Calculated properties

amorphous InGaZnO4 of low density (4.75 g/cm³), Ga atom (bonded to 4 O; 3.32 Å from the defect) at an O vacancy holding two H (charge +2; as one H on metal and a hydroxyl; the missing O was bonded to 1 Ga and 2 Zn; nearest metals Ga at 1.8 Å, Zn at 2.5 Å, Zn at 2.8 Å, In at 3.1 Å and Ga at 3.7 Å); HSE06 on r2SCAN geometries (remark: such values missed their lab check; a learned potential made the glass); quadrupole coupling C_Q of ⁷¹Ga: 21.2 MHz